First-principles data

crystal  symmetry  system  functional  remark  result
magnesium oxide (MgO)  P6_3/mmc, No. 194  hole transport  HSE06+SOC  -  Seebeck coefficient at 300 K (doping 1e+18 per cm³) 668 μV/K; Seebeck coefficient at 300 K (doping 1e+19 per cm³) 470 μV/K; Seebeck coefficient at 300 K (doping 1e+20 per cm³) 276 μV/K; Seebeck coefficient at 300 K (doping 1e+21 per cm³) 116 μV/K
intermetallic VFeCoRu  Pmmm, No. 47  -  r²SCAN+SOC  -  orbital moments (spins along b, Fe) 0.065 μB; orbital moments (spins along b, Ru) 0.005 μB; orbital moments (spins along a, Fe) 0.060 μB; orbital moments (spins along a, Ru) 0.004 μB
Au2CuAl  C2/m  197Au Mössbauer spectrum  r²SCAN  -  quadrupole splitting (Au) -0.63 mm/s; field gradient Vzz (Au) -5.27 ×10²¹ V/m²; field gradient's asymmetry (Au) 0.89
FrHCl6  C2/m  -  r²SCAN+rVV10 shifted to the HSE06 gap  -  Abbe number 21
sodalite-type Ca4Al6O12S  I-43m, No. 217  T/K = 300  r²SCAN  -  frequency below which heat is carried in 100 nm grains (50%) 99 cm-1; frequency below which heat is carried in 100 nm grains (90%) 364 cm-1
SmGa  Cmcm  -  r²SCAN  -  formation energy -0.72 eV/atom
intermetallic Ag2AuGa  Pnma, No. 62  Au-197 Mossbauer data  r²SCAN  -  quadrupole splitting (Au) 2.19 mm/s; field gradient Vzz (Au) 20.4 ×10²¹ V/m²; field gradient's asymmetry (Au) 0.26
BiRe2O6  C2/c  -  HSE06+SOC  -  undoped Seebeck coefficient (best conducting, 300 K) -8 μV/K; undoped Seebeck coefficient (best conducting, 600 K) -5 μV/K; undoped Seebeck coefficient (best conducting, 900 K) 2 μV/K; undoped Seebeck coefficient (second, 300 K) -19 μV/K; undoped Seebeck coefficient (second, 900 K) -18 μV/K
strontium iridium oxide (Sr3IrO6)  P2_1/c, No. 14  -  r²SCAN  -  field gradient Vzz (Ir) 2.90 ×10²¹ V/m²; field gradient's asymmetry (Ir) 0.51; quadrupole coupling size (Ir) 57.2 MHz; highest NQR line (Ir) 29.8 MHz
potassium phosphide (K2P3)  Fmmm, No. 69  conduction electrons  HSE06+SOC  -  Seebeck coefficient at 600 K (doping 1e+18 per cm³) -588 μV/K; Seebeck coefficient at 600 K (doping 1e+19 per cm³) -392 μV/K; Seebeck coefficient at 600 K (doping 1e+20 per cm³) -218 μV/K; Seebeck coefficient at 600 K (doping 1e+21 per cm³) -128 μV/K
SnVCl6  P-31c  -  r²SCAN+SOC  -  orbital moments (spins along [0.36 0 1], V) -0.026 μB
RbIn3Cr2O8(OH)6  R-3m, No. 166  -  r²SCAN  -  hole polaron mass 4.2 m_e
CsNa3Hg  P21/m  -  r²SCAN  -  field gradient Vzz (Hg) -8.37 ×10²¹ V/m²; field gradient's asymmetry (Hg) 0.40
EuThSi2O7  C2, No. 5  -  r²SCAN+U  -  Curie temperature 0.37 K; mean field temperature 0.49 K; Curie Weiss temperature 0.49 K; magnon bandwidth 0.054 meV; spin wave stiffness 0.21 meV Å²; exchange stiffness 0.00 pJ/m
Mg3Pt3CuZn2  P-62m  -  r²SCAN  -  field gradient Vzz (Pt) -20.1 ×10²¹ V/m²; field gradient's asymmetry (Pt) 0.40
BaY2Si2O7F2  P-1, No. 2  vanadium replacing Y, on the 2i (0.17, 0.2, 0.62) site  r²SCAN with HSE06 band edges  -  transition level above valence band (+2/+1) 1.24 eV; transition level below conduction band (+2/+1) 5.69 eV; transition level above valence band (+1/0) 2.33 eV; transition level below conduction band (+1/0) 4.59 eV; transition level above valence band (0/-1) 4.12 eV; transition level below conduction band (0/-1) 2.81 eV
VCrPd4  P4/mmm  -  r²SCAN  -  resistivity times mean free path along worst axis 28.2 ×10⁻¹⁶ Ω m²
CrMnAlC  P-3m1  -  r²SCAN+SOC  -  orbital moments (spins along c, Mn) 0.017 μB; orbital moments (spins along a, Mn) 0.020 μB
MoP (10-11) deposited on NiS (11-20)  -  -  r²SCAN+rVV10  -  work of separation 2.47 J/m²; shortest distance across 2.27 Å; contact potential -1.30 eV
strontium aluminum iridium oxide (Sr6AlIr2O12)  C2/m, No. 12  Ir-193 Mossbauer data  r²SCAN  -  quadrupole splitting (Ir) -0.28 mm/s; field gradient Vzz (Ir) -1.59 ×10²¹ V/m²; field gradient's asymmetry (Ir) 0.88
Sc2NiAu  P4/mmm  197Au Mössbauer spectrum  r²SCAN  -  quadrupole splitting (Au) -0.84 mm/s; field gradient Vzz (Au) -7.94 ×10²¹ V/m²; field gradient's asymmetry (Au) 0.00
scandium iridium bromide (Sc7IrBr12)  R-3, No. 148  Ir-193 Mossbauer data  r²SCAN+rVV10  -  quadrupole splitting (Ir) -1.48 mm/s; field gradient Vzz (Ir) -9.58 ×10²¹ V/m²; field gradient's asymmetry (Ir) 0.00
Ag7AsS6  P213  on the r2SCAN structure  G0W0 and the Wannier-Mott model, for the lowest exciton, which may be dark or indirect  with the binding by the Wannier–Mott model  theoretical optical gap 1.64 eV
Ca2Mn2Si2C  C2/m, No. 12  -  r²SCAN+SOC  -  magnetic anisotropy constant 0.027 MJ/m³; magnetic anisotropy energy 0.010 meV per magnetic atom